First-principles data

Within r2SCAN+rVV10, Ir3Gd11Br15 (P63/m, no. 176) is found to have an energy above the hull (EAH) of 0.0 meV atom⁻¹, a cohesive energy (E_coh) of 4.92 eV per atom, a crystal density of 6.51 g/cm³ and a SOC-corrected formation energy of -1.732 eV per atom.

SrP2F12 (P-4m2, no. 115) was studied in r2SCAN+rVV10, where its bulk modulus K equals 18 GPa.

Zn2Ag2Sc (Cm, no. 8) was studied in r2SCAN, where its free-carrier plasma energy without interband screening equals 4.61 eV, its unscreened plasma energy (minimum over polarisation directions) equals 4.23 eV, its lowest plasmon energy equals 11.78 eV, its quasi-static Q_LSPR (−ε1/ε2) at 633 nm equals 0.26, its αs (opaque sample) equals 42 % and its light transmittance τv of a 10 nm layer equals 28 %.

PdCu3K4F12 (Im-3m, no. 229) was studied in r2SCAN, where its saturation magnetization equals 0.043 T and its spin polarization ratio at the Fermi level equals -100 %.

Within r2SCAN, SnIn8Mg2 (P4/mmm, no. 123) is found to have an In-5s N(EF) per eV per In atom of 0.14, an In-5p N(EF) per eV per In atom of 0.31, a Sn-5s N(EF) per eV per Sn atom of 0.099 and a Sn-5p N(EF) per eV per Sn atom of 0.42.

ZnLaBa2Se5 (Cmc21, no. 36) was studied in r2SCAN+rVV10, where its magnitude of the Zn quadrupole coupling constant equals 6.73 MHz and its highest ν_NQR(Zn) equals 1.90 MHz.

SrZr3O4F6 (Fm-3m) was studied in r2SCAN shifted to the HSE06 gap, where its energy at which direct absorption first reaches 10 per micrometre equals 7.09 eV, its direct absorption coefficient at 589 nm equals 0.00 per μm and its ideal solar conversion efficiency of a 0.5 micron thick PV cell without phonon-assisted absorption equals 0.0 %.

Within r2SCAN+rVV10, GeSbS (Pnna, no. 52) is found to have a 11 component of the elastic stiffness tensor in Voigt notation of 55.6 GPa, a 12 component of the elastic stiffness tensor in Voigt notation of 33.7 GPa, a 13 component of the elastic stiffness tensor in Voigt notation of 10.9 GPa, a 22 component of the elastic stiffness tensor in Voigt notation of 56.9 GPa, a 23 component of the elastic stiffness tensor in Voigt notation of 12.5 GPa and a 33 component of the elastic stiffness tensor in Voigt notation of 16.4 GPa.